First-principles data

Task: estimate the PBEsol on rescaled r²SCAN geometries result for purple gold (Fm-3m, no. 225) (remark: not checked against measurements).
Answer: bulk ballistic conductance per area at 300 K (along [1-21]) 0.746 ×10¹⁵ S/m²

Task: estimate the LAK on r²SCAN geometries result for an O atom (bonded to 3 Ga; to 4 Ga without the defect; 3.64 Å from the defect) at an O vacancy holding one H (charge +1; as H on metal; the missing O was bonded to 1 In and 2 Ga; nearest metals Ga at 1.7 Å, In at 2.2 Å, Ga at 2.8 Å, Ga at 3.0 Å and Ga at 3.3 Å) in indium gallium oxide (amorphous, 1 In per 5 Ga) (remark: such values missed their lab check; a learned potential made the glass; includes a lasting rearrangement of the glass).
Answer: quadrupole coupling C_Q of ¹⁷O 3.92 MHz

Q: What does TASK on r²SCAN geometries give for tin-doped GaAs (F-43m) with a dopant concentration of 6.9×10²⁰ atoms/cm³ (3.12% of the arsenic replaced) (without spin-orbit coupling, periodic arrangement of neutral dopant atoms, undoped bulk r2SCAN cell dimensions) (remark: the same calculation in HSE06 missed its lab check)?
A: The theoretical change in the band gap on doping (between the host-like band edges) is -0.198 eV.

Task: estimate the DFT-r2SCAN result for a freestanding (0001) thin film (t = 0.71 nm) of tungsten carbide (P-6m2, no. 187) (5 atomic layers, W-terminated on both sides, ordered F adlayer of 6.8 atoms/nm² on the top surface) (remark: this method missed its lab check on elements' work functions).
Answer: work function (mean of the top and bottom faces) 4.52 eV

Q: What does RPBE on rescaled r²SCAN geometries give for a freestanding (110) thin film (t = 0.61 nm) of Mo3Al (Pm-3n, no. 223) (atomic layers: 7, termination: Mo on Al (both faces), unrelaxed first interlayer spacing: 0.87 Å, temperature: 300 K, current direction: [001]) (remark: not checked against measurements; functionals differ widely on its moments)?
A: The ballistic conductance per width is 7.86 G₀/nm, the ballistic conductance per cross-sectional area is 0.986 ×10¹⁵ S/m², the ratio to the bulk's ballistic conductance per area is 1.75, the ratio to the bulk's conductivity (at the same constant relaxation time) is 1.30 and the share of the ballistic conductance in the majority spin channel is 53 %.

Task: estimate the DFT-r2SCAN result for an O atom (bonded to 2 In and 2 Ga at 2.03 to 2.29 Å) in indium gallium oxide (amorphous, 2 In per 1 Ga) (quenched, defect-free, sample ID 4) (remark: such values missed their lab check; a learned potential made the glass).
Answer: quadrupole coupling C_Q of ¹⁷O 2.71 MHz and field-gradient asymmetry η 0.80

Task: estimate the PBEsol on HSE06 geometries result for the silicon-vacancy pair (Si_Hf–v_O) in zircon-type hafnium orthosilicate (charge +1, spin 1/2, about Cs symmetry, nucleus: O with 1 Si at 1.62 Å and 2 Hf at 2.12 to 2.28 Å, 1.62 Å from the atom with the most spin, mean of 2 alike) (remark: this charge is never the stable one).
Answer: isotropic ¹⁷O hyperfine coupling a -30.5 MHz, axial ¹⁷O hyperfine coupling b (A∥ = a + 2b) -9.07 MHz, quadrupole coupling eQVzz/h of ¹⁷O -2.85 MHz and net spin on the atom (in its Voronoi cell) 0.056 electrons

Task: estimate the r²SCAN-D4/SMD//B3LYP-D4 result for F⁻ attack on a Si(OSiH3)F2-OSiH3 cluster representing SiO2 with Si–O bond rupture in aqueous medium (plus 2 explicit H2O, etchant conc. 1 M, proceeding associatively) (remark: this method missed its lab check; the change with temperature is unreliable).
Answer: log10 of the Eyring rate per bond in s⁻¹ (80 °C, 1 mol/L of etchant) 4.7